DFT results

Calculations on FSbSrZn (space group P4/nmm) with r2SCAN meta-GGA yield an electrons per atom (filled shells, Zn 3d) of 10, a band centre from the valence band top (filled shells, Zn 3d) of -7.62 eV, an electrons per atom (filled shells, Sb 5s) of 1.8, a band centre from the valence band top (filled shells, Sb 5s) of -9.36 eV, an electrons per atom (filled shells, Sb 5p) of 4.7 and a band centre from the valence band top (filled shells, Sb 5p) of -2.50 eV. Calculations on Ga4MgPt2Sr (space group Amm2) with r2SCAN meta-GGA yield a mean Bader basin volume (Sr) of 16.8 Å³, a mean Bader basin volume (Mg) of 7.2 Å³, a mean Bader basin volume (Pt) of 26.8 Å³ and a mean Bader basin volume (Ga) of 18.4 Å³. Calculations on C13H9Cl2NO3S (space group P-1) with r2SCAN+rVV10 yield a mean electron mass of 13.00 m_e. With r2SCAN meta-GGA, we obtain for CaClO4Re (space group C2/m) a hole mass (along b) of 2.2 m_e and a hole mass (along a) of 4.8 m_e. With r2SCAN meta-GGA, we obtain for LaYPd2In4 (space group Amm2) a width of hyperbolic range of 0.00 eV and a mean interband ε2 from 800 to 2500 nm of 32. Calculations on BaO3RhSr (space group C2/m) with r2SCAN meta-GGA yield a nearest neighbours (Rh–O) of 1.95 Å, a nearest neighbours (Sr–O) of 2.52 Å and a nearest neighbours (Ba–O) of 2.61 Å. With r2SCAN meta-GGA, we obtain for CrLiS4Sn (space group Imma) a band centre from the valence band top (filled shells, S 3p) of -2.19 eV. Calculations on La8P4S3 (space group C2/m) with HSE06 hybrid DFT yield a theoretical band gap of 0.00 eV.